{"compound": "V_O near the a-SiO2/a-InGaZnO4 interface", "system": "0.7 Å into the a-InGaZnO4 from interface 2", "method": "DFT (r2SCAN)", "remark": "one site in one model; shallow levels aren't counted; a lower structure may be missing", "stable charge state across the a-InGaZnO4 band gap [e]": 2}